Calculated properties

Task: estimate the PBEsol result for randomly placed interstitial N atoms in Cu [Fm-3m] (2.9 per 100 lattice sites).
Answer: density of states at the Fermi level 0.31 states/(eV atom)

Q: What does r2SCAN give for S solute at the Σ9(114)[11̄0] STGB in fcc Rh (X_Rh substitutional at the GB, distance to GB plane 0.7 Å, one X atom per 1.23 nm²) (remark: this method missed its lab check)?
A: The ΔE_seg (bulk Rh substitutional reference, negative = exothermic segregation) is -0.69 eV.

Task: estimate the transition-state theory on rev-vdW-DF2//r2SCAN+rVV10 result for bis(ethylcyclopentadienyl)ruthenium adsorbed on a full inhibitor layer of trimethoxy(propyl)silane (bound by Si(nPr)(OMe)3 → SiC5H13O2* + CH2O* + ½ H2; 2.0 per nm²), less one molecule per cell, on bare Mo(110) (1.54 nm² cell, gas at 10 Pa) (remark: not checked against measurements; with estimated vibrations).
Answer: common logarithm of the fraction of sites occupied by the intact molecule at equilibrium at 250 °C, disregarding reactions 0.0

Task: estimate the r2SCAN+rVV10 result for the 180° domain wall on the (213̄0) plane in wurtzite GaN (IDB* with kinks 2.5 u.c. apart, migration step = shift of the existing kinks, +2% biaxial strain ⊥ c) (remark: not checked against measurements; small changes of the gap are unreliable).
Answer: calculated band gap (of a single domain, on the supercell's k-mesh) 2.1 eV, calculated band gap (with the walls, on the supercell's k-mesh) 2.1 eV, ΔEv (relative to single domain) 0.04 eV and ΔE_CBM (vs. single domain) 0.02 eV

Q: What does LAK on r2SCAN geometries give for a Zn atom (neighbours O at 1.89 and 1.90 Å; nearest metal Zn at 2.63 Å; 1.75 Å from the defect) with the most spin in its sphere at an O vacancy holding one H (charge 0; as H on metal; the missing O was bonded to 1 Ga and 3 Zn; nearest metals Zn at 1.6 Å, Zn at 1.7 Å, Zn at 1.8 Å, Zn at 3.5 Å and Zn at 3.5 Å) in amorphous In-Ga-Zn-O (In:Ga:Zn = 1:3:6) (remark: not checked against measurements; a learned potential made the glass; the isotropic part lacks core polarization; this form is never the stable one in HSE06)?
A: The isotropic part of the ⁶⁷Zn hyperfine interaction is 456 MHz, the principal value of A(⁶⁷Zn) with the smallest magnitude is 444 MHz, the ⁶⁷Zn hyperfine tensor eigenvalue of second-largest magnitude is 447 MHz and the ⁶⁷Zn hyperfine coupling Azz (largest-magnitude principal value) is 477 MHz.

Q: What does r2SCAN+rVV10 give for the removal of one surface atom as NH3(g) on rearranged NH₂/NH-terminated amorphous Si₃N₄ after adsorption of 0.9 HCl/nm² (cell area 1.16 nm²) (remark: not checked against measurements; a rebuilt layer, which a real surface needn't reach; an upper bound; one patch of a glass that a learned potential made)?
A: The energy of removal at the most favourable site found, using surface ligands where any are needed is 3.15 eV.

Q: What does r2SCAN+rVV10 give for the reaction SiMe3(NMe2) → SiMe3* + NMe2* (opening one of the surface's Si-O bonds; SiMe3(NMe2) = (dimethylamino)trimethylsilane) on amorphous SiO₂ dried to 1.4 free OH per nm², with strained Si atoms exposed (supercell area of 1.45 nm²) (remark: not checked against measurements; one patch of a glass that a learned potential made; the slab has a lower form)?
A: The reaction energy from the separated reactants to the adsorbed products is -3.64 eV.

Task: estimate the r2SCAN+rVV10 result for the reaction Hf(NMe2)4 → Hf(NMe2)3* + NMe2* (Hf(NMe2)4 = tetrakis(dimethylamido)hafnium) at a full inhibitor layer of aniline (bound by aniline → C6H6N* + H*; 4.5 per nm²), less one molecule per cell, on bare C54 TiSi₂(001) surface (supercell area of 1.57 nm²) (remark: other bonds change too; the slab has a lower form).
Answer: partial charge of the reacting Ti atom at the transition state from Bader analysis 1.55 e, partial charge of the reacting Hf atom at the transition state from Bader analysis 2.35 e and partial charge of the reacting N atom at the transition state from Bader analysis -1.19 e

Q: What does LDA give for an anatase cell of 12 TiO₂ units in which gadolinium replaces 2 of the titanium atoms and 1 oxygen atom is missing (lowest-energy configuration found, zero stress, space group P1, axes of the ideal anatase cell with a ≤ b) (remark: the same calculation in PBEsol on the r2SCAN+rVV10 structure missed its lab check; the anatase cell is partly reconstructed)?
A: The electronic dielectric constant along a is 6.01, the b-axis optical permittivity is 5.81 and the high-frequency dielectric constant along c is 6.08.

Task: estimate the rev-vdW-DF2 on r2SCAN+rVV10 geometries result for one CO2 molecule in methylated silica glass (SiCOH) with equal numbers of methyl groups and Si atoms (simulation cell Si₂₂C₂₂O₃₃H₆₆) (site of lowest insertion energy in one supercell, nearest atom of the unperturbed glass 2.34 Å from its center, tightest contact O–H 2.45 Å) (remark: not checked against measurements; the glass is a bond-switching model).
Answer: solution energy (relative to the free gas, negative if bound) -0.31 eV

Task: estimate the r2SCAN ΔSCF on r2SCAN+rVV10 geometries result for a surface O atom (bonded to Ga, Zn and In, and to In of the adsorbate; 1.8 Å below the adsorbate-free surface's top heavy atom) beside intact adsorbed InCl3 on InGaZnO₄ (amorphous, bare surface) (adsorbed at a surface density of 0.86 × 10¹⁴ per cm²) (remark: its lab check passed, but had no case like this; one small patch, and a learned potential made the glass).
Answer: O 1s core-electron binding energy (CEBE) from the adsorbate-free substrate's vacuum level on a scale anchored to one measured line 536.49 eV, EB(O 1s) − EB(substrate O 1s) 0.46 eV, initial-state contribution to the substrate-referenced oxygen 1s binding-energy shift 0.53 eV and final-state component of the O 1s CLS (referenced to the substrate line) -0.07 eV

Task: estimate the PBEsol on r2SCAN+rVV10 geometries result for Si in place of Hf at the 180° domain wall on (010) in polar orthorhombic (Pca21) HfO2 (with the tetragonal pattern reversed and the polar layers in register, which is locally Pbca, at +1% biaxial strain across the polar axis, charge 0, defect at (0, 0, 0) of the non-polar parent's cell, one defect per 53 Å² of wall) (remark: not checked against measurements).
Answer: defect-to-DW binding energy (positive means attraction) -0.003 eV and defect energy offset between the two domains, magnitude 0.000 eV

Task: estimate the ωB97M-V//PBE0-D3(BJ) result for gaseous NBr2.
Answer: multiplicity (2S + 1) of the ground state 2

Q: What does LDA give for Al-doped polar orthorhombic HfO₂ (Pca2₁) with Al on 6.25% of cation sites and charge-compensating vacancies on 1.56% of O sites (+3% biaxial strain relative to the polar phase's (001) plane, lowest-energy orientation for this phase, one Hf₃₀Al₂O₆₃ SQS cell) (remark: not checked against measurements)?
A: The pseudocubic lattice parameter, shortest axis is 4.865 Å, the intermediate pseudocubic lattice parameter is 5.107 Å and the longest pseudocubic lattice parameter is 5.322 Å.

Q: What does LC-ωPBE-D3(BJ)/SMD//B3LYP-D4 with no outer waters give for the aqueous-phase ligand substitution [Co(H₂O)₆]²⁺ + C₆H₅O₃⁻ → [Co(C₆H₅O₃)(H₂O)₄]⁺ + 2 H₂O (ligand, in any protonation state: maltolate) (remark: the same calculation in ωB97M-V/SMD missed its lab check; the method's mean absolute error on like measurements is 8.8 log units)?
A: The log stability constant (log₁₀ K) at 25 °C is 15.2.

Task: estimate the r2SCAN result for interstitial P in zinc-blende InP [F-43m] (charge -1, atom: P with 1 P at 2.18 Å and 2 In at 2.46 to 2.50 Å, part of the defect).
Answer: ground-state partial charge on phosphorus from Bader analysis -0.61 e and defect-induced change in the Bader charge on phosphorus 0.21 e

Task: estimate the r2SCAN-D4/SMD//B3LYP-D4 result for the aqueous cleavage of the Si-O bond of Si(OH)-O at a bridgehead of the cage Si(OSiH2O)3SiH (a cluster model of SiO2) by OH⁻ (associative pathway, 3 additional explicit waters, etchant concentration 1 mol/L) (remark: this method missed its lab check).
Answer: ΔG(separated reactants → reactant complex) at 25 °C -19.5 kJ mol⁻¹, Gibbs free energy of the first transition state (Si-O bond formation and 2 H transfers) relative to the separated reactants at 25 °C 38.5 kJ mol⁻¹, Gibbs free energy change for forming the intermediate adduct from the separated reactants at 25 °C 3.0 kJ mol⁻¹, Gibbs energy of the Si–O cleavage transition state (TS2) at 25 °C measured from the reactants at infinite separation 18.4 kJ mol⁻¹ and Gibbs free energy of the product complex relative to the separated reactants at 25 °C -34.5 kJ mol⁻¹

Q: What does RPBE-D3//r2SCAN+rVV10 give for CH₃ adsorbed on the hydroxylated (0001) surface of α-Al₂O₃, with 15.3 bridging OH groups per nm² (adsorbed without dissociation, 0.73/nm²) (remark: not checked against measurements)?
A: The adsorption energy, defined as E(adsorbate/surface) − E(surface) − E(free adsorbate) is -0.25 eV.

Q: What does CCSD(T)//ωB97X-D3(BJ) give for the gas-phase dissociative electron attachment e⁻ + iPrOH → CH3CHOH⁻ + CH3 (parent molecule: isopropanol) (remark: not checked against measurements)?
A: The reaction threshold energy from thermochemistry at 0 K is 3.91 eV.

Q: What does r2SCAN give for Lu-doped wurtzite AlN with Lu on 8.33% of cation sites ((0001) film, in-plane biaxial strain +2%, a single quasi-random Al₄₄Lu₄N₄₈ configuration) (remark: the same calculation in r2SCAN+rVV10 missed its lab check)?
A: The kt2 (electromechanical coupling) is 14.3 %.

Q: What does RPA@PBEsol//r2SCAN+rVV10 give for the MoO₂Cl₂ adsorption complex on clean Ru(0001) (adsorbed without dissociation, 0.99/nm²) (remark: not checked against measurements; partly dissociated, with a bond stretched by over 18%; at best metastable, as a reacted form is lower in r2SCAN+rVV10)?
A: The adsorption energy, defined as E(adsorbate/surface) − E(surface) − E(free adsorbate) is -3.19 eV.

Task: estimate the scalar-relativistic CCSD(T) result for a single gas-phase pair of neutral Rb atoms (lowest electronic state found, classical scattering, repulsive part of the potential, vs. center-of-mass energy) (remark: not checked against measurements).
Answer: transport cross section at 100 eV 5.44 Å², transport cross section at 300 eV 3.11 Å², transport cross section at 1000 eV 1.56 Å² and transport cross section at 3000 eV 0.815 Å²

Q: What does HSE06+rVV10 on r2SCAN+rVV10 geometries give for a single Na atom on free-standing 1L 1H-MoS₂ with one S vacancy in the upper face at ε = +2% (biaxial tension) (remark: not checked against measurements)?
A: The Eb(top→bottom) through the sheet, referenced to the landing site is 5.84 eV and the crossing barrier from the lower face to the upper face, with the landed adatom as initial state is 5.65 eV.

Task: estimate the r2SCAN result for migration of the S_O–V_O pair in baddeleyite-type HfO₂ (path: the lowest for long-range travel within one plane, charge +2) (remark: a rival form or path lies close; not checked against measurements).
Answer: lowest principal value of the elastic dipole difference, saddle point minus orientation-averaged ground state (positive = expansive) -0.6 eV, middle principal value of the elastic dipole difference between the transition state and the orientational average of the ground state, positive for expansion 5.0 eV and highest principal value of the activation elastic dipole tensor (saddle point minus orientation-averaged ground state, positive for expansion) 11.5 eV

Q: What does HSE06 (partly with r2SCAN force constants) + T-matrix and Boltzmann transport give for chlorine on the arsenic site (Cl_As) in GaAs (neutral charge state, relaxed off-site Cl, defect density 1e20 cm^-3) (remark: the same calculation in r2SCAN missed its lab check; rough, as an atom is too loosely held to be harmonic)?
A: The average phonon-defect scattering rate at 0.5 THz due to force-constant changes only is 1.7 ns⁻¹, the average phonon-defect scattering rate at 1 THz due to force-constant changes only is 260 ns⁻¹, the average phonon-defect scattering rate at 1.5 THz due to force-constant changes only is 140 ns⁻¹, the average phonon-defect scattering rate at 2 THz due to force-constant changes only is 75 ns⁻¹, the average phonon-defect scattering rate at 3 THz due to force-constant changes only is 81 ns⁻¹ and the average phonon-defect scattering rate at 4 THz due to force-constant changes only is 230 ns⁻¹.

Task: estimate the LAK on r2SCAN geometries result for a Zn atom (neighbours O at 1.97, 1.97 and 2.27 Å; nearest metal Zn at 2.62 Å; 1.92 Å from the defect) with the most spin in its sphere at an O vacancy holding one H (charge 0; as H on metal; the missing O was bonded to 4 Zn; nearest metals Zn at 1.9 Å, Zn at 1.9 Å, Zn at 1.9 Å, Zn at 2.7 Å and Zn at 2.9 Å) in amorphous Ga-Zn oxide (Ga:Zn = 1:5) (remark: not checked against measurements; a learned potential made the glass; it may ionize in a larger cell; the isotropic part lacks core polarization; this form is never the stable one in HSE06).
Answer: isotropic part of the ⁶⁷Zn hyperfine interaction 382 MHz, principal value of A(⁶⁷Zn) with the smallest magnitude 369 MHz, ⁶⁷Zn hyperfine tensor eigenvalue of second-largest magnitude 373 MHz and ⁶⁷Zn hyperfine coupling Azz (largest-magnitude principal value) 403 MHz

Task: estimate the transition-state theory on rev-vdW-DF2 on r2SCAN+rVV10 geometries result for one NH3 molecule in organosilicate glass (SiCOH) with CH3/Si = 1/3 (Si₃₀C₁₀O₅₅H₃₀ model) (remark: not checked against measurements; the glass is a bond-switching model; may hold only below about 10^5 Pa; uncertain by an order of magnitude or more; a real film may be far more permeable; in some cells what the saddle joins is unconfirmed, or a lower path may be missing, or the top is approximate, as no saddle converged).
Answer: common logarithm of the infinite-dilution permeability in mol m⁻¹ s⁻¹ Pa⁻¹ at T = 25 °C (median of 5 supercells) -22.0

Q: What does r2SCAN+rVV10 give for a surface Si atom (bonded to 3 Co and Si, and to O of the adsorbate; level with the adsorbate-free surface's top heavy atom) beside reacted H2O2 (split into OH (on Si) and OH (on Co and Si)) on CoSi₂(111) without adsorbates, its outer trilayer consisting of one Co plane between two Si planes (adsorbed at a surface density of 0.91 × 10¹⁴ per cm²) (remark: other products may be lower)?
A: The Si-Co bond length (min) is 2.22 Å, the distance from Si to its farthest bonded Co neighbor is 2.36 Å, the Si–Si bond length is 2.59 Å and the bond length between surface Si and adsorbate O is 1.70 Å.

Task: estimate the RPBE//rev-vdW-DF2 result for the reaction Ti(N(CH3)2)(NH2)* + H* → Ti(NH2)* + HN(CH3)2* on N/Ti-terminated TiN(100) (remark: this method puts whole depositions too far uphill).
Answer: ΔE_rxn (species adsorbed separately) 0.98 eV

Q: What does r2SCAN+rVV10 give for the reaction [C4H9S]* + Ru(EtCp)2 → EtCp* + [C4H9S]Ru(EtCp)* (Ru(EtCp)2 = bis(ethylcyclopentadienyl)ruthenium) at a full inhibitor layer of butanethiol (bound by BuSH + OH* → C4H9S* + H2O; 3.0 per nm²), less one molecule per cell, on hydroxylated monoclinic ZrO2(-111), with 4.5 bridging OH per nm² (1.33 nm² cell) (remark: not checked against measurements)?
A: The reaction energy from the separated reactants to the adsorbed products is 0.68 eV.

Q: What does r2SCAN-D4//ωB97X-D3(BJ) give for gaseous Ir(Me-amd)(C2H4) (name: (N,N'-dimethylacetamidinato)(ethylene)iridium) (remark: not checked against measurements)?
A: The IP_vert is 6.22 eV, the adiabatic ionisation potential (AIP) is 6.04 eV, the EA (adiabatic) is 0.95 eV and the VDE of the anion is 1.48 eV.

Task: estimate the r2SCAN with HSE06 band edges result for interstitial Mo in 3C-SiC [F-43m] (remark: a lower state may be missing; a further charge may be stable).
Answer: minimum stable charge state 0.00 e